{"formula": "anatase TiO₂ with 1 Ti replaced by Zn plus 1 Zn interstitial per 16 f.u.", "case": "lowest arrangement found, stress-free, space group Pmm2, the ideal anatase cell's axes a ≤ b", "xc": "PBEsol on r2SCAN+rVV10 geometries", "remark": "not checked against measurements; functionals give different space groups", "average BEC of O along a [e]": -3.18, "average Born effective charge of O along the b axis [e]": -3.09, "average dynamical effective charge of oxygen in the c direction [e]": -2.77}
{"formula": "perovskite KTaO3", "case": "(110) film at 0% biaxial strain, space group Pm-3m, pseudocubic axes a ≤ b", "xc": "PBEsol on r2SCAN+rVV10 geometries", "remark": "not checked against measurements", "average BEC of O along a [e]": -3.30, "average Born effective charge of O along the b axis [e]": -3.30, "average dynamical effective charge of oxygen in the c direction [e]": -3.30}
{"formula": "rock-salt MgO with 4 B for Mg and 2 Mg vacancies in 16 formula units", "case": "lowest arrangement found, stress-free, space group Cm, pseudocubic axes a ≤ b ≤ c", "xc": "PBEsol on r2SCAN+rVV10 geometries", "remark": "not checked against measurements; the rock-salt cell is partly reconstructed", "average BEC of O along a [e]": -1.70, "average Born effective charge of O along the b axis [e]": -1.70, "average dynamical effective charge of oxygen in the c direction [e]": -1.76}
{"formula": "rutile TiO2 with 4 Sb for Ti and 1 Ti vacancy in 16 formula units", "case": "lowest arrangement found, stress-free, space group C2/m, the ideal rutile cell's axes a ≤ b", "xc": "PBEsol on r2SCAN+rVV10 geometries", "remark": "not checked against measurements; the rutile cell can't hold a distortion that may lower it", "average BEC of O along a [e]": -2.54, "average Born effective charge of O along the b axis [e]": -2.57, "average dynamical effective charge of oxygen in the c direction [e]": -3.05}
{"formula": "Y/Al co-doped BaTiO₃ perovskite (3 Y replacing Ba and 3 Al replacing Ti per 8 f.u.)", "case": "one quasi-random cell, stress-free, space group P1, pseudocubic axes a ≤ b ≤ c", "xc": "PBEsol on r2SCAN+rVV10 geometries", "remark": "not checked against measurements", "average BEC of O along a [e]": -2.79, "average Born effective charge of O along the b axis [e]": -2.84, "average dynamical effective charge of oxygen in the c direction [e]": -2.81}
{"formula": "Nd/Al co-doped CaTiO₃ perovskite (6 Nd replacing Ca and 6 Al replacing Ti per 8 f.u.)", "case": "one quasi-random cell, stress-free, space group Pm, pseudocubic axes a ≤ b ≤ c", "xc": "PBEsol on r2SCAN+rVV10 geometries", "remark": "not checked against measurements", "average BEC of O along a [e]": -2.51, "average Born effective charge of O along the b axis [e]": -2.52, "average dynamical effective charge of oxygen in the c direction [e]": -2.51}
{"formula": "Sr-alloyed rock-salt CaO containing 8 Sr in place of Ca per 16 formula units", "case": "one quasi-random cell, stress-free, space group P1, pseudocubic axes a ≤ b ≤ c", "xc": "PBEsol on r2SCAN+rVV10 geometries", "remark": "not checked against measurements", "average BEC of O along a [e]": -2.41, "average Born effective charge of O along the b axis [e]": -2.41, "average dynamical effective charge of oxygen in the c direction [e]": -2.41}